Relaxed structures from a DFT study of interstitial Na at the 90° Shockley partial in Si (Fd-3m)

They can include metastable forms and reference structures, such as a clean host or a free molecule. Learned potentials proposed many of the starting structures, and made any amorphous part.

The defect in the dipole's cell (NaSi576, charge +3), relaxed in r2SCAN:
577
Lattice="18.8433 -18.9121 -0.0004 21.0148 18.9121 -0.0003 0 0 15.3992" pbc="T T T"
Si 16.45 -12.987 0.031
Si 23.087 -12.977 0.041
Si 18.667 -12.2 0.03
Si 25.263 -12.136 0.038
Si 11.924 -9.852 0.021
Si 7.476 -6.652 0.042
Si 9.706 -5.791 0.039
Si 30.675 3.438 0.031
Si 30.697 5.835 0.021
Si 32.936 6.661 0.026
Si 26.252 9.064 -0.001
Si 28.489 9.864 0.026
Si 15.182 12.154 0.043
Si 21.766 12.206 0.025
Si 17.376 12.938 0.004
Si 23.979 12.997 0.036
Si 17.304 15.274 0.001
Si 21.013 -16.145 0.081
Si 16.558 -15.345 0.066
Si 9.697 -3.375 0.059
Si 31.944 -2.837 0.14
Si 5.082 -2.748 0.091
Si 38.122 -0.399 0.072
Si 35.359 2.749 0.063
Si 8.644 2.896 0.126
Si 4.35 3.577 0.091
Si 23.885 15.358 0.069
Si 19.463 16.142 0.056
Si 4.754 -0.392 0.239
Si 2.504 0.409 0.156
Si 9.09 0.619 0.522
Si 32.533 -0.603 0.682
Si 11.356 0.627 1.421
Si 34.79 -0.555 1.669
Si 15.735 -0.4 1.692
Si 24.652 0.409 1.726
Si 13.145 -3.479 1.819
Si 19.886 -3.547 1.835
Si 26.446 -3.539 1.843
Si 15.442 -2.746 1.82
Si 22.12 -2.738 1.833
Si 22.394 -0.386 1.768
Si 28.931 -0.43 1.761
Si 17.995 0.39 1.761
Si 18.278 2.74 1.822
Si 24.952 2.756 1.841
Si 11.771 2.909 1.782
Si 20.511 3.545 1.836
Si 13.984 3.596 1.804
Si 14.048 5.935 1.849
Si 15.268 -12.26 1.945
Si 15.264 -9.873 1.917
Si 21.945 -9.834 1.918
Si 28.514 -9.794 1.874
Si 17.5 -9.077 1.911
Si 10.808 -9.03 1.947
Si 24.143 -9.023 1.913
Si 30.731 -6.777 1.874
Si 17.542 -6.706 1.874
Si 24.17 -6.673 1.881
Si 13.08 -5.859 1.872
Si 19.775 -5.911 1.872
Si 26.378 -5.888 1.866
Si 35.076 -2.902 1.937
Si 28.657 -2.782 1.859
Si 27.246 3.5 1.852
Si 34.041 5.811 1.948
Si 20.628 5.905 1.874
Si 27.323 5.877 1.891
Si 16.256 6.695 1.871
Si 22.858 6.7 1.883
Si 9.682 6.802 1.862
Si 16.284 9.039 1.914
Si 22.9 9.064 1.917
Si 11.896 9.816 1.872
Si 18.483 9.84 1.917
Si 25.129 9.85 1.927
Si 17.698 -16.141 1.991
Si 19.898 -15.346 1.998
Si 19.782 -12.988 1.959
Si 21.983 -12.192 1.958
Si 10.825 -6.626 1.951
Si 32.928 -6.029 1.993
Si 6.323 -5.886 1.973
Si 6.253 -3.514 2.006
Si 8.473 -2.651 2.019
Si 39.058 0.414 2.047
Si 31.707 2.647 2.026
Si 5.438 2.769 2.027
Si 34.056 3.394 1.968
Si 7.568 3.663 2.037
Si 7.502 5.995 1.969
Si 29.58 6.641 1.955
Si 29.601 9.041 1.952
Si 18.456 12.195 1.952
Si 25.112 12.221 1.957
Si 20.654 12.991 1.956
Si 20.555 15.348 1.987
Si 22.751 16.149 2.001
Si 32.861 -3.71 2.082
Si 1.441 -0.401 2.078
Si 5.814 0.422 2.191
Si 31.112 0.336 2.273
Si 8.091 -0.314 2.382
Si 12.371 -0.309 3.414
Si 14.662 0.402 3.594
Si 27.79 0.38 3.628
Si 12.025 -2.651 3.736
Si 19.07 -0.404 3.693
Si 25.579 -0.389 3.703
Si 21.321 0.406 3.705
Si 14.991 2.746 3.722
Si 17.212 3.531 3.749
Si 10.77 3.76 3.731
Si 18.621 -9.85 3.839
Si 25.206 -9.833 3.844
Si 14.155 -9.061 3.837
Si 20.837 -9.057 3.836
Si 27.402 -9.067 3.801
Si 27.389 -6.753 3.793
Si 14.189 -6.677 3.8
Si 20.868 -6.696 3.802
Si 29.609 -6.102 3.796
Si 16.441 -5.91 3.793
Si 23.08 -5.893 3.8
Si 29.484 -3.811 3.787
Si 16.543 -3.545 3.751
Si 23.173 -3.538 3.767
Si 18.801 -2.757 3.757
Si 25.386 -2.744 3.762
Na 33.537 -1.386 3.785
Si 28.302 2.7 3.819
Si 21.596 2.758 3.762
Si 23.851 3.552 3.77
Si 17.321 5.889 3.793
Si 23.963 5.915 3.807
Si 10.773 6.065 3.777
Si 12.992 6.744 3.777
Si 19.536 6.689 3.802
Si 26.213 6.687 3.821
Si 19.576 9.049 3.838
Si 12.995 9.066 3.802
Si 26.252 9.065 3.85
Si 15.202 9.814 3.849
Si 21.789 9.845 3.846
Si 21.004 -16.153 3.931
Si 16.525 -15.363 3.895
Si 16.43 -13.002 3.872
Si 23.072 -12.995 3.89
Si 18.651 -12.213 3.873
Si 25.246 -12.165 3.887
Si 11.919 -9.865 3.866
Si 7.478 -6.654 3.892
Si 9.707 -5.792 3.888
Si 9.7 -3.377 3.908
Si 5.079 -2.75 3.942
Si 37.898 -0.408 3.918
Si 35.609 0.401 3.852
Si 35.309 2.751 3.884
Si 4.34 3.565 3.941
Si 30.677 5.829 3.913
Si 32.925 6.641 3.878
Si 28.49 9.861 3.879
Si 15.18 12.145 3.909
Si 21.764 12.208 3.879
Si 17.351 12.979 3.886
Si 23.978 12.996 3.887
Si 17.272 15.332 3.933
Si 23.882 15.357 3.921
Si 19.439 16.154 3.913
Si 31.584 -3.003 4.024
Si 2.497 0.403 4.011
Si 8.645 2.897 3.974
Si 30.632 3.431 3.958
Si 4.75 -0.394 4.093
Si 9.095 0.62 4.37
Si 31.036 -0.656 4.465
Si 11.36 0.627 5.269
Si 28.859 -0.647 5.408
Si 15.737 -0.4 5.544
Si 17.997 0.388 5.614
Si 24.575 0.425 5.642
Si 11.771 2.91 5.631
Si 28.512 -9.796 5.726
Si 30.728 -6.786 5.735
Si 17.547 -6.697 5.724
Si 24.134 -6.71 5.733
Si 26.336 -5.951 5.719
Si 13.081 -5.861 5.721
Si 19.778 -5.907 5.724
Si 26.35 -3.62 5.706
Si 13.147 -3.48 5.668
Si 19.883 -3.546 5.69
Si 28.546 -2.939 5.712
Si 15.443 -2.747 5.671
Si 22.113 -2.74 5.693
Si 22.346 -0.385 5.656
Si 18.278 2.738 5.673
Si 24.927 2.766 5.711
Si 20.511 3.543 5.689
Si 27.214 3.525 5.737
Si 13.984 3.596 5.653
Si 14.047 5.936 5.699
Si 20.629 5.904 5.725
Si 16.256 6.692 5.723
Si 22.858 6.699 5.735
Si 9.682 6.801 5.714
Si 11.899 9.809 5.728
Si 17.667 -16.146 5.83
Si 19.876 -15.357 5.84
Si 13.074 -13.03 5.806
Si 19.766 -12.999 5.805
Si 15.302 -12.22 5.796
Si 21.968 -12.208 5.806
Si 21.926 -9.853 5.768
Si 15.28 -9.847 5.766
Si 17.512 -9.063 5.76
Si 24.122 -9.052 5.765
Si 10.809 -9.033 5.795
Si 10.827 -6.628 5.799
Si 32.914 -5.986 5.824
Si 6.326 -5.887 5.822
Si 34.154 3.505 5.828
Si 27.312 5.895 5.758
Si 7.502 5.993 5.819
Si 29.571 6.651 5.827
Si 16.284 9.035 5.768
Si 29.599 9.047 5.812
Si 22.901 9.063 5.767
Si 18.481 9.839 5.765
Si 25.13 9.85 5.779
Si 18.453 12.194 5.802
Si 25.114 12.22 5.806
Si 20.647 12.999 5.804
Si 20.546 15.36 5.838
Si 22.743 16.152 5.848
Si 32.831 -3.65 5.905
Si 6.256 -3.515 5.853
Si 34.991 -2.763 5.875
Si 8.476 -2.652 5.867
Si 1.385 -0.402 5.902
Si 38.969 0.402 5.863
Si 31.92 2.659 5.865
Si 5.439 2.768 5.875
Si 7.569 3.662 5.886
Si 34.643 -0.366 5.981
Si 5.823 0.423 6.034
Si 8.098 -0.315 6.229
Si 32.284 0.313 6.203
Si 12.372 -0.309 7.264
Si 27.978 0.327 7.393
Si 14.663 0.403 7.446
Si 25.697 -0.397 7.51
Si 27.413 -6.731 7.646
Si 29.634 -6.052 7.65
Si 16.443 -5.908 7.645
Si 29.631 -3.749 7.632
Si 16.542 -3.544 7.605
Si 23.171 -3.533 7.629
Si 18.8 -2.758 7.613
Si 12.026 -2.651 7.585
Si 25.384 -2.742 7.624
Si 19.055 -0.403 7.56
Si 21.297 0.408 7.584
Si 14.989 2.749 7.573
Si 28.37 2.67 7.623
Si 21.588 2.759 7.621
Si 17.212 3.529 7.6
Si 23.842 3.559 7.637
Si 10.77 3.76 7.581
Si 17.321 5.886 7.643
Si 10.773 6.064 7.629
Si 12.993 6.741 7.629
Si 16.446 -12.985 7.727
Si 23.074 -12.992 7.737
Si 18.663 -12.203 7.726
Si 25.249 -12.159 7.736
Si 11.922 -9.855 7.719
Si 18.626 -9.841 7.692
Si 25.216 -9.825 7.695
Si 14.16 -9.055 7.688
Si 20.841 -9.052 7.689
Si 27.415 -9.05 7.654
Si 7.478 -6.651 7.744
Si 14.191 -6.673 7.652
Si 20.87 -6.692 7.656
Si 23.082 -5.891 7.655
Si 9.709 -5.792 7.736
Si 30.706 5.795 7.747
Si 23.959 5.92 7.664
Si 19.535 6.688 7.651
Si 26.208 6.696 7.682
Si 32.939 6.657 7.731
Si 19.577 9.048 7.684
Si 12.996 9.061 7.656
Si 26.251 9.072 7.706
Si 15.196 9.83 7.691
Si 21.789 9.846 7.692
Si 28.49 9.866 7.734
Si 15.166 12.167 7.743
Si 21.765 12.209 7.721
Si 17.346 12.986 7.725
Si 23.979 12.999 7.732
Si 21 -16.151 7.771
Si 16.553 -15.344 7.757
Si 9.701 -3.377 7.756
Si 31.761 -2.878 7.849
Si 5.082 -2.747 7.785
Si 37.953 -0.394 7.822
Si 2.486 0.403 7.826
Si 35.348 2.779 7.769
Si 8.645 2.897 7.824
Si 30.712 3.375 7.775
Si 4.339 3.566 7.785
Si 17.251 15.34 7.782
Si 23.886 15.36 7.764
Si 19.428 16.159 7.765
Si 4.744 -0.393 7.921
Si 35.702 0.431 7.883
Si 9.099 0.621 8.217
Si 31.33 -0.598 8.261
Si 11.361 0.628 9.119
Si 29.065 -0.606 9.202
Si 15.731 -0.4 9.4
Si 26.427 -3.58 9.542
Si 13.145 -3.479 9.52
Si 19.888 -3.541 9.546
Si 28.643 -2.889 9.535
Si 15.441 -2.747 9.523
Si 22.401 -0.385 9.493
Si 17.988 0.389 9.477
Si 24.661 0.41 9.462
Si 18.273 2.739 9.527
Si 24.962 2.757 9.548
Si 11.771 2.911 9.482
Si 20.504 3.544 9.544
Si 13.983 3.599 9.506
Si 15.313 -12.208 9.649
Si 15.287 -9.837 9.618
Si 21.941 -9.839 9.619
Si 28.515 -9.793 9.577
Si 17.518 -9.056 9.613
Si 10.811 -9.028 9.647
Si 24.138 -9.034 9.615
Si 30.735 -6.78 9.585
Si 17.551 -6.691 9.577
Si 24.16 -6.689 9.583
Si 13.081 -5.859 9.572
Si 19.783 -5.903 9.577
Si 26.366 -5.919 9.568
Si 22.12 -2.735 9.551
Si 27.263 3.496 9.557
Si 14.046 5.94 9.553
Si 20.626 5.904 9.574
Si 27.331 5.874 9.594
Si 16.255 6.696 9.568
Si 22.853 6.703 9.587
Si 9.682 6.803 9.565
Si 16.283 9.041 9.607
Si 22.9 9.067 9.616
Si 11.9 9.816 9.58
Si 18.482 9.84 9.609
Si 25.127 9.857 9.629
Si 18.457 12.196 9.639
Si 20.654 12.995 9.648
Si 17.7 -16.136 9.685
Si 19.9 -15.345 9.693
Si 13.084 -13.009 9.661
Si 19.782 -12.987 9.656
Si 21.982 -12.196 9.657
Si 10.826 -6.625 9.651
Si 32.919 -5.98 9.675
Si 6.324 -5.88 9.67
Si 6.255 -3.51 9.7
Si 34.995 -2.766 9.704
Si 8.476 -2.651 9.714
Si 39.073 0.419 9.715
Si 31.958 2.654 9.733
Si 5.436 2.769 9.722
Si 34.176 3.533 9.69
Si 7.566 3.664 9.735
Si 7.502 5.995 9.669
Si 29.592 6.629 9.663
Si 29.607 9.035 9.655
Si 25.114 12.226 9.654
Si 20.557 15.354 9.676
Si 22.755 16.151 9.691
Si 32.858 -3.646 9.752
Si 1.451 -0.398 9.751
Si 34.631 -0.417 9.809
Si 5.819 0.423 9.871
Si 8.095 -0.314 10.071
Si 32.359 0.321 10.126
Si 12.365 -0.31 11.115
Si 28.082 0.329 11.213
Si 25.778 -0.388 11.349
Si 14.653 0.403 11.297
Si 12.022 -2.651 11.436
Si 19.079 -0.402 11.405
Si 21.336 0.406 11.423
Si 14.987 2.747 11.423
Si 10.768 3.762 11.431
Si 18.636 -9.833 11.542
Si 25.225 -9.814 11.546
Si 14.164 -9.049 11.54
Si 20.852 -9.043 11.539
Si 27.423 -9.035 11.504
Si 14.192 -6.668 11.503
Si 20.884 -6.682 11.506
Si 27.43 -6.714 11.497
Si 29.65 -6.029 11.501
Si 16.445 -5.904 11.496
Si 23.1 -5.879 11.504
Si 29.662 -3.722 11.484
Si 16.543 -3.54 11.455
Si 23.208 -3.521 11.473
Si 18.802 -2.754 11.464
Si 25.434 -2.729 11.463
Si 28.4 2.675 11.472
Si 21.6 2.759 11.464
Si 17.207 3.534 11.451
Si 23.856 3.551 11.471
Si 17.318 5.892 11.492
Si 23.965 5.915 11.506
Si 10.773 6.068 11.48
Si 19.534 6.687 11.498
Si 26.215 6.687 11.516
Si 12.991 6.752 11.482
Si 19.578 9.044 11.527
Si 12.995 9.076 11.512
Si 26.253 9.067 11.548
Si 15.203 9.825 11.536
Si 21.789 9.846 11.542
Si 21.011 -16.146 11.627
Si 16.572 -15.337 11.608
Si 16.459 -12.977 11.578
Si 23.081 -12.984 11.59
Si 18.674 -12.195 11.577
Si 25.256 -12.15 11.588
Si 11.925 -9.846 11.571
Si 7.476 -6.65 11.589
Si 9.707 -5.79 11.587
Si 9.698 -3.375 11.607
Si 5.085 -2.747 11.636
Si 38.039 -0.393 11.638
Si 35.817 0.429 11.609
Si 35.377 2.771 11.606
Si 30.739 3.381 11.63
Si 4.348 3.573 11.639
Si 30.718 5.8 11.599
Si 32.947 6.669 11.584
Si 28.49 9.867 11.572
Si 15.186 12.156 11.58
Si 21.768 12.207 11.569
Si 17.364 12.98 11.566
Si 23.982 12.998 11.582
Si 17.285 15.333 11.593
Si 23.888 15.358 11.613
Si 19.457 16.154 11.604
Si 31.802 -2.882 11.709
Si 2.53 0.412 11.679
Si 8.642 2.899 11.674
Si 4.771 -0.39 11.775
Si 9.087 0.621 12.068
Si 31.413 -0.607 12.191
Si 11.352 0.626 12.969
Si 29.134 -0.576 13.076
Si 15.732 -0.399 13.244
Si 22.436 -0.383 13.34
Si 17.991 0.391 13.313
Si 24.713 0.407 13.305
Si 11.768 2.908 13.331
Si 28.521 -9.78 13.429
Si 17.556 -6.687 13.426
Si 24.174 -6.678 13.434
Si 30.743 -6.743 13.446
Si 13.08 -5.859 13.423
Si 19.788 -5.898 13.424
Si 26.382 -5.901 13.418
Si 26.457 -3.563 13.395
Si 13.143 -3.478 13.37
Si 19.899 -3.537 13.39
Si 28.674 -2.85 13.387
Si 15.439 -2.746 13.372
Si 22.136 -2.731 13.389
Si 18.277 2.741 13.373
Si 24.963 2.758 13.389
Si 20.51 3.547 13.387
Si 27.252 3.503 13.387
Si 13.981 3.596 13.354
Si 14.046 5.935 13.399
Si 20.627 5.907 13.423
Si 27.326 5.88 13.435
Si 16.253 6.697 13.42
Si 22.858 6.7 13.432
Si 9.685 6.813 13.416
Si 11.9 9.843 13.437
Si 17.702 -16.137 13.54
Si 19.902 -15.341 13.548
Si 13.099 -13.002 13.508
Si 19.785 -12.984 13.509
Si 15.323 -12.201 13.499
Si 21.986 -12.19 13.509
Si 15.292 -9.831 13.468
Si 21.947 -9.833 13.47
Si 17.522 -9.051 13.462
Si 10.809 -9.026 13.498
Si 24.145 -9.024 13.466
Si 10.825 -6.623 13.502
Si 32.947 -6 13.514
Si 6.324 -5.885 13.52
Si 35.049 -2.777 13.513
Si 34.828 -0.405 13.522
Si 39.124 0.425 13.544
Si 34.204 3.541 13.53
Si 7.506 6.001 13.521
Si 29.579 6.654 13.493
Si 16.283 9.041 13.46
Si 22.9 9.064 13.465
Si 29.601 9.05 13.496
Si 18.488 9.825 13.454
Si 25.13 9.851 13.476
Si 18.469 12.173 13.475
Si 25.113 12.221 13.505
Si 20.66 12.99 13.498
Si 20.566 15.347 13.524
Si 22.762 16.15 13.542
Si 32.923 -3.677 13.585
Si 6.253 -3.513 13.553
Si 8.473 -2.651 13.567
Si 1.485 -0.395 13.594
Si 31.994 2.675 13.592
Si 5.44 2.773 13.576
Si 7.57 3.668 13.587
Si 5.817 0.425 13.737
Si 8.092 -0.314 13.93
Si 32.635 0.378 13.913
Si 12.366 -0.309 14.964
Si 28.143 0.345 15.098
Si 14.657 0.403 15.144
Si 19.071 -0.402 15.242
Si 25.813 -0.389 15.212
Si 21.323 0.407 15.249
Si 27.467 -6.665 15.349
Si 16.443 -5.907 15.344
Si 16.544 -3.543 15.302
Si 23.204 -3.52 15.318
Si 18.802 -2.755 15.306
Si 12.022 -2.65 15.286
Si 25.43 -2.725 15.305
Si 14.989 2.747 15.271
Si 28.371 2.7 15.307
Si 21.599 2.759 15.31
Si 17.21 3.533 15.298
Si 23.857 3.551 15.316
Si 10.769 3.759 15.28
Si 17.32 5.891 15.341
Si 10.774 6.063 15.327
Si 12.993 6.742 15.327
Si 18.631 -9.838 15.392
Si 25.241 -9.794 15.395
Si 14.16 -9.054 15.389
Si 20.847 -9.045 15.389
Si 27.442 -9 15.354
Si 14.191 -6.672 15.352
Si 20.882 -6.684 15.354
Si 23.097 -5.878 15.351
Si 29.686 -5.919 15.359
Si 29.732 -3.571 15.358
Si 35.946 0.439 15.36
Si 23.964 5.915 15.355
Si 19.535 6.691 15.351
Si 26.215 6.685 15.366
Si 12.997 9.063 15.352
Si 19.576 9.05 15.386
Si 15.201 9.822 15.393
Si 21.79 9.845 15.394
